CH3|Si6|H at −3% strain with 11×10¹² electrons per cm² / our DFT code (LDA, charged gate) / Stark-induced change in the band gap: -52 meV / gate voltage: 2.28 V / gate-stack CET: 1.72 nm
H|Si4|CN at +1.5% strain with 8×10¹² electrons per cm² / our DFT code (LDA, rigid bands) / Stark-induced change in the band gap: -45 meV / gate voltage: 1.02 V / gate-stack CET: 1.81 nm
H|Si2|H at +0.7% strain with 8.5×10¹² electrons per cm² / our DFT code (LDA, charged gate) / Stark-induced change in the band gap: -5 meV / gate voltage: 1.37 V / gate-stack CET: 1.70 nm
F|Si4|H at +1.5% strain with 16×10¹² electrons per cm² / r2SCAN / Stark-induced change in the band gap: 24 meV
H|Ge1Si2|H at −1% strain with 20×10¹² holes per cm² / our DFT code (LDA, rigid bands) / Stark-induced change in the band gap: 75 meV / gate-stack CET: 1.71 nm
CCH|Si2|H at +2.1% strain with 4×10¹² holes per cm² / our DFT code (LDA, charged gate) / Stark-induced change in the band gap: 20 meV / gate-stack CET: 2.05 nm
H|Ge1Si1|H at −2.5% strain with 6×10¹² holes per cm² / Quantum ESPRESSO (PBE, charged gate) / Stark-induced change in the band gap: 61 meV
CH3|Ge1Si1|H at −1% strain with 25×10¹² electrons per cm² / VASP (PBE, rigid bands) / Stark-induced change in the band gap: 66 meV / gate voltage: 3.87 V / gate-stack CET: 1.60 nm
Cl|Si1Ge1Si2|F at +3% strain with 25×10¹² electrons per cm² / Quantum ESPRESSO (PBE, charged gate) / Stark-induced change in the band gap: -11 meV / gate voltage: 1.48 V / gate-stack CET: 1.58 nm
CN|Si1Ge3Si1|F at +1% strain with 18×10¹² electrons per cm² / Quantum ESPRESSO (PBE, charged gate) / Stark-induced change in the band gap: -21 meV / gate voltage: -1.69 V / gate-stack CET: 1.83 nm
H|Ge1Si2|CH3 at −3% strain with 16.5×10¹² holes per cm² / Quantum ESPRESSO (PBE, charged gate) / Stark-induced change in the band gap: 86 meV
H–Si2–H (strain ε = −1.7%, electron density n_2D = 1.5×10¹³ cm⁻²) / VASP (PBE, rigid bands) / Stark-induced change in the band gap: -6 meV / gate voltage: 2.39 V / gate-stack CET: 1.67 nm